{"formula": "AgSi₂P₃", "sg": "Cc", "xc": "r2SCAN+rVV10", "heat of formation [eV atom⁻¹]": -0.14}